DFT results

Calculations on Ti2SiGeN4O2 in No. 1 (+0.5% (001) biaxial strain) with DFT (PBEsol) yield a largest Si–ligand distance in the first coordination shell of 1.752 angstrom and an εzz (z normal to the (001) plane) of -0.470 %.

Calculations on NiHfSi2 in No. 25 (P = 5 GPa) with DFT (PBEsol) yield a largest Si–ligand distance in the first coordination shell of 2.973 angstrom and a relative change in volume ΔV/V0 of -3.243 %.

Calculations on Li4Mg2SiSn in No. 35 ([001] axis strained uniaxially by +1%) with DFT (PBEsol) yield a largest Si–ligand distance in the first coordination shell of 3.465 angstrom and an average transverse strain of -0.329 %.

Calculations on Cs2SiP2 in Ibam with DFT (PBEsol) yield a largest Si–ligand distance in the first coordination shell of 2.280 angstrom.